Simulation summary

DFT (r2SCAN) predicts that Ge-substituted GaSb (F-43m, 3.12% Ge occupancy on the Sb site, 5.5×10²⁰ cm⁻³) (periodically repeated neutral impurity, at the pure host's r2SCAN+rVV10 lattice constants, SOC not included) (remark: not checked against measurements) has an energy separation of the L valley from the lowest conduction band minimum in the undoped crystal of 0.194 eV, a L-valley energy relative to the conduction band edge (doped minus undoped) of 0.012 eV, an Ec(0.81 ΓX) − E_CBM in the undoped host of 0.557 eV and a Δ(E_valley − Ec), doped minus undoped, for the CB valley at 0.81 of Γ→X of 0.019 eV.

LAK on r2SCAN geometries predicts that O-substituted GaP (F-43m, 1.56% O occupancy on the P site, 3.9×10²⁰ cm⁻³) (non-SOC calculation, ordered array of neutral impurities, host at its undoped r2SCAN lattice constants) (remark: not checked against measurements) has an energy separation of the L valley from the lowest conduction band minimum in the undoped crystal of 0.229 eV, a L-valley energy relative to the conduction band edge (doped minus undoped) of 0.003 eV, a position of the Γ conduction-band minimum relative to Ec before doping of 0.660 eV and a change in Γ-valley energy upon doping, measured from the conduction band edge of 0.009 eV.

DFT (r2SCAN) gives ZnTe (F-43m) with In on 1.56% of the Zn sites (2.8×10²⁰ cm⁻³) (periodic array of neutral dopants, at the undoped r2SCAN+rVV10 lattice, no spin-orbit coupling) (remark: not checked against measurements; its carriers are neither clearly free nor bound) an energy separation of the L valley from the lowest conduction band minimum in the undoped crystal of 0.355 eV.

LAK on r2SCAN geometries predicts that GaSb (F-43m) with Bi on 3.12% of the Sb sites (5.5×10²⁰ cm⁻³) (periodic array of neutral dopants, at the undoped r2SCAN+rVV10 lattice, no spin-orbit coupling) (remark: not checked against measurements) has an energy separation of the L valley from the lowest conduction band minimum in the undoped crystal of 0.126 eV, a L-valley energy relative to the conduction band edge (doped minus undoped) of 0.022 eV, an Ec(0.81 ΓX) − E_CBM in the undoped host of 0.455 eV and a Δ(E_valley − Ec), doped minus undoped, for the CB valley at 0.81 of Γ→X of 0.041 eV.